{"formula": "tetragonal IrCr5", "sg": "#123", "xc": "DFT-PBEsol", "electron spin polarization in an energy window around EF [%]": 6.79, "maximum atom-resolved spin moment [μB]": 0.413}
{"formula": "cubic GaCr4Te4Se4", "sg": "#216", "case": "keeping the Mo4GaTe4Se4 lattice", "xc": "DFT (LDA)", "remark": "doubtful: the smearing may have much effect on the result", "electron spin polarization in an energy window around EF [%]": -10.88, "maximum atom-resolved spin moment [μB]": 0.195}
{"formula": "tetragonal Cu8Ni2RhRu", "sg": "#139", "xc": "DFT-HSE06", "remark": "doubtful", "electron spin polarization in an energy window around EF [%]": -26.23}
{"formula": "cubic Ir3CeB", "sg": "#221", "xc": "DFT-PBEsol", "electron spin polarization in an energy window around EF [%]": 38.55, "VRH shear modulus G [GPa]": 60.33, "Young's modulus (Voigt–Reuss–Hill average) [GPa]": 167.1, "C11 [GPa]": 387.0, "C12 [GPa]": 168.4, "C44 [GPa]": 39.61}
{"formula": "hexagonal MoBaSe3", "sg": "#194", "xc": "DFT-r2SCAN", "electron spin polarization in an energy window around EF [%]": 67.16, "maximum atom-resolved spin moment [μB]": 1.404}
{"formula": "tetragonal Ag5Eu4Sr", "sg": "#123", "case": "keeping the SrCa4Ag5 lattice", "xc": "DFT-r2SCAN", "electron spin polarization in an energy window around EF [%]": 36.01, "VRH shear modulus G [GPa]": 19.24, "Young's modulus (Voigt–Reuss–Hill average) [GPa]": 51.09, "C11 [GPa]": 65.51, "C12 [GPa]": 42.71, "C13 [GPa]": 40.49}
{"formula": "tetragonal Gd3S2F4", "sg": "#139", "case": "uniaxial [001] strain of +3%, laterally clamped", "xc": "DFT-PBEsol", "electron spin polarization in an energy window around EF [%]": -97.96, "maximum atom-resolved spin moment [μB]": 6.772, "strain-induced change in total energy [meV/atom]": 6.381, "axial stress under uniaxial loading (tensile positive) [GPa]": 4.016}
{"formula": "Co2MnGa", "sg": "Pm-3m", "experimental value": "Co2MnGa (L21, Fm-3m): ordered moment = 3 μB (for Mn)", "xc": "SOGGA", "electron spin polarization in an energy window around EF [%]": 45.94, "maximum atom-resolved spin moment [μB]": 2.892}
{"formula": "Rh4NiCu5", "sg": "P3m1", "case": "+0.5% biaxial strain in the (0001) plane", "xc": "DFT-PBEsol", "electron spin polarization in an energy window around EF [%]": -13.30, "maximum atom-resolved spin moment [μB]": 0.640, "strain-induced change in total energy [meV/atom]": 0.870, "mean in-plane stress σ∥ (positive = tensile) [GPa]": 2.067}
{"formula": "Al4Co5", "sg": "I4/mmm", "case": "on the lattice of Fe4Co5", "xc": "GAM", "remark": "doubtful", "electron spin polarization in an energy window around EF [%]": -65.90}
{"formula": "trigonal FeOsBaO6", "sg": "#162", "xc": "DFT-PBEsol", "electron spin polarization in an energy window around EF [%]": -24.01, "maximum atom-resolved spin moment [μB]": 2.155}
{"formula": "Y3CoZn2", "sg": "P4/mmm", "case": "at 3 GPa", "xc": "AM05", "electron spin polarization in an energy window around EF [%]": -11.12, "maximum atom-resolved spin moment [μB]": 0.516}
{"formula": "Mn5Co3B8", "sg": "Cm", "xc": "DFT-r2SCAN", "electron spin polarization in an energy window around EF [%]": -37.97, "maximum atom-resolved spin moment [μB]": 2.402}
{"formula": "NbMo2Se4Te2", "sg": "P-6m2", "case": "+1.6% uniaxial strain along [11-20]", "xc": "r2SCAN+D3(BJ)", "electron spin polarization in an energy window around EF [%]": 0.44, "maximum atom-resolved spin moment [μB]": 0.342}
{"formula": "rhombohedral CoScF6", "sg": "#148", "xc": "DFT-PBEsol", "electron spin polarization in an energy window around EF [%]": -100, "maximum atom-resolved spin moment [μB]": 3.126}
{"formula": "FeNb2TeS5", "sg": "Cm", "xc": "rVV10", "remark": "doubtful", "electron spin polarization in an energy window around EF [%]": -48.51}
{"formula": "monoclinic VHf2S2Se4", "sg": "#8", "case": "+2% equibiaxial strain in (001)", "xc": "vdW-DF2", "electron spin polarization in an energy window around EF [%]": 82.75, "maximum atom-resolved spin moment [μB]": 1.229}
{"formula": "MnFe8Pt2Pd", "sg": "Amm2", "xc": "DFT-HSE06", "remark": "not the ground state", "electron spin polarization in an energy window around EF [%]": -47.10, "maximum atom-resolved spin moment [μB]": 4.092}
{"formula": "tetragonal MoMnPb2O6", "sg": "#87", "xc": "DFT-PBEsol", "remark": "doubtful", "electron spin polarization in an energy window around EF [%]": -67.90, "maximum atom-resolved spin moment [μB]": 3.413}
{"formula": "Fe4PtPd", "sg": "F-43m", "case": "spins parallel", "xc": "mBEEF", "remark": "doubtful", "electron spin polarization in an energy window around EF [%]": -54.03}
{"formula": "rhombohedral MoNiCu2O6", "sg": "#146", "xc": "DFT-PBEsol", "remark": "doubtful", "electron spin polarization in an energy window around EF [%]": -5.03, "maximum atom-resolved spin moment [μB]": 1.419}
{"formula": "trigonal Ga2Co2Se5", "sg": "#164", "xc": "DFT-HSE06", "electron spin polarization in an energy window around EF [%]": 100, "maximum atom-resolved spin moment [μB]": 1.411}
{"formula": "CoPt2Cu5", "sg": "I4/mmm", "xc": "DFT-r2SCAN", "remark": "doubtful", "electron spin polarization in an energy window around EF [%]": -11.34}
{"formula": "orthorhombic WNb2VSe8", "sg": "#25", "xc": "DFT (LDA)", "remark": "doubtful", "electron spin polarization in an energy window around EF [%]": -1.85}
{"formula": "orthorhombic Pt2Co5Ir", "sg": "#38", "xc": "DFT-r2SCAN", "electron spin polarization in an energy window around EF [%]": -34.73, "maximum atom-resolved spin moment [μB]": 2.104}
{"formula": "Pt10NiPd", "sg": "P2/m", "xc": "DFT-r2SCAN", "electron spin polarization in an energy window around EF [%]": -5.39, "maximum atom-resolved spin moment [μB]": 1.162}
{"formula": "tetragonal In5Co4Fe", "sg": "#123", "xc": "TM", "remark": "doubtful", "electron spin polarization in an energy window around EF [%]": -14.03}
{"formula": "Mn3Cr5Fe3Si5", "sg": "R3m", "case": "-1.5% biaxial strain in the (0001) plane", "xc": "DFT-PBEsol", "remark": "doubtful", "electron spin polarization in an energy window around EF [%]": 39.61, "maximum atom-resolved spin moment [μB]": 1.925, "strain-induced change in total energy [meV/atom]": 6.497, "mean in-plane stress σ∥ (positive = tensile) [GPa]": -6.218}
{"formula": "Pt4NiHg", "sg": "P4/mmm", "xc": "DFT-PBEsol", "remark": "doubtful", "electron spin polarization in an energy window around EF [%]": -17.18, "MCA energy (positive for easy-axis anisotropy) [meV/atom]": -0.104, "E_MCA/V (easy axis positive) [MJ/m³]": -1.116}
{"formula": "rhombohedral VFeSc2O6", "sg": "#146", "xc": "DFT-r2SCAN", "electron spin polarization in an energy window around EF [%]": -11.49, "maximum atom-resolved spin moment [μB]": 3.964}
{"formula": "tetragonal europium diselenide (EuSe2)", "sg": "#139", "xc": "OFR2", "electron spin polarization in an energy window around EF [%]": 90.30, "maximum atom-resolved spin moment [μB]": 6.140}
{"formula": "hexagonal TiRbBr3", "sg": "#194", "case": "-1.6% equibiaxial strain in (11-20)", "xc": "DFT-PBEsol", "remark": "doubtful", "electron spin polarization in an energy window around EF [%]": 73.36}